MACE-MPA-0+D3(BJ) (machine-learned potential) predicts that Sn₃SiSe₈ (space group #164) has a heat of formation of -0.37 eV atom⁻¹.
PBE gives CdFeTe₂ (space group #115) a heat of formation of -0.10 eV atom⁻¹.
LDA gives InGa₃Sb₂As₂ (space group #38) a heat of formation of -0.15 eV atom⁻¹.
LDA predicts that Ge₄S₃Te (space group #166) (remark: doubtful: it includes the strain energy of another functional's geometry) has a heat of formation of -0.24 eV atom⁻¹.
PBE gives InGaAlSb₃ (space group #156) a heat of formation of -0.14 eV atom⁻¹.
PET-OMat-S (machine-learned potential) gives Cu₂ZnTiS₄ (space group #82) a heat of formation of -0.75 eV atom⁻¹.
PBEsol gives Mo₄S₇Se (space group #8) (remark: doubtful: it includes the strain energy of another functional's geometry) a heat of formation of -0.95 eV atom⁻¹.
LDA gives ZrNbTa2Si4 (space group Pmmm) (remark: doubtful: it includes the strain energy of another functional's geometry) a heat of formation of -0.38 eV atom⁻¹.
In experiments on ZnO (zincite, P63mc), the formation enthalpy is -348.3 kJ/mol (298 K). PBE gives ZnO (space group F-43m) a heat of formation of -1.41 eV atom⁻¹.
PBE gives Nb₂FePt₃ (space group #166) (remark: not the ground state; doubtful: it includes the strain energy of another functional's geometry) a heat of formation of -0.27 eV atom⁻¹.
vdW-DF-C09 predicts that SrPbH4 (space group P4/nmm) has a heat of formation of -0.25 eV atom⁻¹.
LDA gives rubidium tetrafluoroferrate(III) (space group #123) (remark: doubtful: it includes the strain energy of another functional's geometry) a heat of formation of -2.64 eV atom⁻¹.
PBEsol predicts that Sr2ZrNbO6 (space group P4/mmm) (started as P4/mmm) has a heat of formation of -3.11 eV atom⁻¹.
r²SCAN predicts that HfTaSi₂ (space group #47) has a heat of formation of -0.32 eV atom⁻¹.
r2SCAN+rVV10 predicts that V2SiN2S2 (space group P-6m2) has a heat of formation of -1.06 eV atom⁻¹.
r²SCAN gives LaPb₂TaO₆ (space group #25) (remark: doubtful: it includes the strain energy of another functional's geometry) a heat of formation of -2.49 eV atom⁻¹.